| Compound | Space group | Theory | Result |
|---|---|---|---|
| Ba2InRhO6 | Fm-3m | r2SCAN | unscreened plasma energy of free electrons 1.06 eV; lowest plasmon 0.71 eV; width of clear window above plasmon 0.39 eV; sunlight absorbed by an opaque piece 78 %; daylight through a 10 nm film 69 %; mean interband ε2 from 800 to 2500 nm 1.7 |
| NaSrYCl6 | P-31c, no. 163 | r²SCAN+rVV10 | energy above hull 37 meV/atom; cohesive energy 4.32 eV/atom; density 2.67 g/cm³ |
| Sc3Zn2Al | P4/mmm | r2SCAN | formation energy -0.43 eV/atom |
| Ba3CaSn3 | Cmcm | r2SCAN | volume 39.5 Å³/atom |
| ScTe3 | Cmcm | r²SCAN+rVV10 | absorption of a small sphere in water (400 to 700 nm) 15 μm²/μm³; absorption of a small sphere in water (700 to 1350 nm) 3.3 μm²/μm³ |
| YAu11Ga | C2/m, no. 12 | r2SCAN | formation energy -0.22 eV/atom |
| La3In2Ga | P-3m1, no. 164 | r2SCAN | quadrupole coupling size (Ga) 7.27 MHz; highest NQR line (Ga) 3.64 MHz |
| Ce8TiS17 | C2/m, no. 12 | r2SCAN | mean Bader basin volume (Ce) 18.4 Å³; mean Bader basin volume (Ti) 8.8 Å³; mean Bader basin volume (S) 26.0 Å³ |
| C16H12BrMnN2O3S | P-1, no. 2 | r2SCAN | r2SCAN gap without the coupling 1.56 eV |
| GaIrSe3 | Pnma, no. 62 | r2SCAN | electron mass (along a) 0.91 m_e; electron mass (along b) 0.94 m_e; electron mass (along c) 1.2 m_e |
| Pt4Cu3Si | I4/mmm, no. 139 | r2SCAN | absorption of a small sphere in water (400 to 700 nm) 16 μm²/μm³; absorption of a small sphere in water (700 to 1350 nm) 5.2 μm²/μm³ |
| TaRhGa | P-62m, no. 189 | r2SCAN | mean Bader charge (Ta) 1.16 e; mean Bader charge (Rh) -1.12 e; mean Bader charge (Ga) -0.03 e |